- ScRh2NiB (P4/mmm): MS0 electronic density of states near the Fermi level (within about 0.2 eV) 0.057 states/eV per atom
- Ag-Cu-Al compound AgCuAl (Cc): r2SCAN electronic density of states near the Fermi level (within about 0.2 eV) 0.275 states/eV per atom
- InB3Sb2As2 (Amm2), -4.5% biaxial strain in the (001) plane: PBEsol+D3(BJ) electronic density of states near the Fermi level (within about 0.2 eV) 0.202 states/eV per atom
- HfPtNiZn (F-43m): MS-B86bl electronic density of states near the Fermi level (within about 0.2 eV) 0.549 states/eV per atom, ⟨vF⟩ 5.240 10⁵ m/s
- LiRh2Ge (lithium rhodium germanide) (Fm-3m): r2SCAN-L electronic density of states near the Fermi level (within about 0.2 eV) 0.271 states/eV per atom, ⟨vF⟩ 8.035 10⁵ m/s
- Ti3InB (Pm-3m): LDA electronic density of states near the Fermi level (within about 0.2 eV) 0.740 states/eV per atom
- NbPdGeSi (Pmn2_1): HISS electronic density of states near the Fermi level (within about 0.2 eV) 0.549 states/eV per atom
- Mo-Pd compound MoPd4 (R-3m), under biaxial strain of +1.5% in the (0001) plane: PBEsol electronic density of states near the Fermi level (within about 0.2 eV) 1.298 states/eV per atom, strain energy per atom 8.763 meV per atom, half-trace of the in-plane stress tensor (compression negative) 6.046 GPa
- Nb-W-Mo compound NbWMo4 (Cmmm): PBEsol electronic density of states near the Fermi level (within about 0.2 eV) 0.511 states/eV per atom, shear modulus (VRH average) 120.1 GPa, VRH Young's modulus 313.8 GPa, intraband plasma frequency ωp (isotropic average) 7.391 eV, ρ × λ (directional average) 7.853 10⁻¹⁶ Ω m², Poisson's ratio (Hill) 0.307
- TaVSi4 (Cm): WC electronic density of states near the Fermi level (within about 0.2 eV) 0.583 states/eV per atom
- Ca4Pt2FeNiN2 (I4/mmm), biaxially strained by +1.6% in the (001) plane, cell otherwise fixed: PBEsol electronic density of states near the Fermi level (within about 0.2 eV) 0.375 states/eV per atom, spin polarisation near the Fermi level -13.97 %, largest single-site spin moment (m_max) 1.303 Bohr magnetons, strain energy per atom 4.894 meV per atom, half-trace of the in-plane stress tensor (compression negative) 2.792 GPa
- NaO3 (P21), +0.5% uniaxial strain along [001]: PBEsol electronic density of states near the Fermi level (within about 0.2 eV) 1.157 states/eV per atom
- TiVSi (titanium vanadium silicide) (P4/nmm), +1% [100] uniaxial strain: HSEsol electronic density of states near the Fermi level (within about 0.2 eV) 0.400 states/eV per atom, strain energy per atom -0.616 meV per atom, σ (uniaxial, tension positive) -1.272 GPa
- Zr-In compound Zr2In (P6_3/mmc): vdW-DF-C09 electronic density of states near the Fermi level (within about 0.2 eV) 1.082 states/eV per atom
- Ba-Zn-Pt-Au compound BaZn2PtAu (I4mm): r2SCAN electronic density of states near the Fermi level (within about 0.2 eV) 0.411 states/eV per atom, intraband plasma frequency ωp (isotropic average) 5.151 eV, free-carrier plasma energy in the ab plane 5.264 eV, c-axis Drude plasma frequency 4.917 eV, ρ × λ (directional average) 14.33 10⁻¹⁶ Ω m², basal-plane ρλ 13.78 10⁻¹⁶ Ω m²
- V-Al compound V2Al (Cmcm), pressure: 3 GPa: r2SCAN+D3(BJ)-ATM electronic density of states near the Fermi level (within about 0.2 eV) 0.798 states/eV per atom
- Ni-Au-Ag compound Ni2AuAg (Fm-3m), constrained to the Ni2AuSn lattice: rSCAN electronic density of states near the Fermi level (within about 0.2 eV) 1.148 states/eV per atom, ⟨vF⟩ 2.297 10⁵ m/s, spin polarisation near the Fermi level -72.08 %, largest single-site spin moment (m_max) 0.408 Bohr magnetons
- AgF2 (silver fluoride) (P2_1/c): PBEsol electronic density of states near the Fermi level (within about 0.2 eV) 0.440 states/eV per atom
- ZrTiAg2Cu2In2 (P-4m2): r2SCAN electronic density of states near the Fermi level (within about 0.2 eV) 0.442 states/eV per atom
- HfZrS2Te2 (P-3m1), under biaxial strain of +1% in the (0001) plane: rVV10 electronic density of states near the Fermi level (within about 0.2 eV) 0.341 states/eV per atom, strain energy per atom 1.974 meV per atom, half-trace of the in-plane stress tensor (compression negative) 1.141 GPa
- Mg-Au-Ga compound Mg4AuGa (I422), constrained to the Mg4CuGa lattice: AM05 electronic density of states near the Fermi level (within about 0.2 eV) 0.384 states/eV per atom
- Ag-Cu-Pt compound AgCu2Pt (Ama2): PBEsol electronic density of states near the Fermi level (within about 0.2 eV) 0.354 states/eV per atom, shear modulus (VRH average) 44.47 GPa, VRH Young's modulus 123.1 GPa, Poisson's ratio (Hill) 0.384, isotropic aggregate VP 4.252 km/s, polycrystalline shear wave velocity 1.848 km/s
- bcc Sr: r2SCAN electronic density of states near the Fermi level (within about 0.2 eV) 1.618 states/eV per atom, ⟨vF⟩ 2.966 10⁵ m/s, shear modulus (VRH average) 4.15 GPa, VRH Young's modulus 11.03 GPa, energy relative to the face-centred cubic (fcc) structure 7.18 meV per atom, Poisson's ratio (Hill) 0.328; vs experimental value: Sr (Fm-3m): shear modulus 6.08 GPa, Young's modulus 15.6 GPa; Sr (fcc, Fm-3m): Poisson's ratio 0.28 (polycrystal, derived from measured elastic moduli)
- LaCu2Ge2 (lanthanum copper germanide) (I4/mmm): AM05 electronic density of states near the Fermi level (within about 0.2 eV) 0.283 states/eV per atom
- cubic Laves phase ZrCo2, under uniaxial strain of +1.6% in the [001] direction, other dimensions fixed: HSE06 electronic density of states near the Fermi level (within about 0.2 eV) 0.861 states/eV per atom
- MgLiTe2 (magnesium lithium telluride) (Amm2): r2SCAN electronic density of states near the Fermi level (within about 0.2 eV) 0.449 states/eV per atom, ⟨vF⟩ 6.177 10⁵ m/s, intraband plasma frequency ωp (isotropic average) 4.143 eV, ρ × λ (directional average) 19.04 10⁻¹⁶ Ω m²
- BaIrAs2 (R-3m): PBEsol electronic density of states near the Fermi level (within about 0.2 eV) 0.439 states/eV per atom, ⟨vF⟩ 5.446 10⁵ m/s, shear modulus (VRH average) 43.85 GPa, VRH Young's modulus 112.8 GPa, c11 175.3 GPa, c12 56.19 GPa
- Al4BP4Sb (R3m), pressure: 3 GPa: HSE12 electronic density of states near the Fermi level (within about 0.2 eV) 0.027 states/eV per atom
- TiPd4 (I4/m), on the lattice of CrPd4: PBEsol+SOC electronic density of states near the Fermi level (within about 0.2 eV) 1.022 states/eV per atom
- Ca3Hg2Ga (P4/mmm), on the lattice of Ca3Ag2Ga: HSE06 electronic density of states near the Fermi level (within about 0.2 eV) 0.466 states/eV per atom
- Si4CGe3 (Amm2), at 12 GPa: LDA electronic density of states near the Fermi level (within about 0.2 eV) 0.077 states/eV per atom
- Cu7Te (Fm-3m): HSE06 electronic density of states near the Fermi level (within about 0.2 eV) 0.318 states/eV per atom